First-principles data

formula, space group, theory, bulk modulus K [GPa]
Ca3HfSnO7, Pmc21, r2SCAN, 148